Li3HfV2Se6 (C2/m) by DFT-r2SCAN → V spin moment magnitude (with SOC) 2.13 μ_B
intermetallic NbFeIrAl (F-43m) by DFT-r2SCAN → Fe spin moment magnitude (with SOC) 2.12 μ_B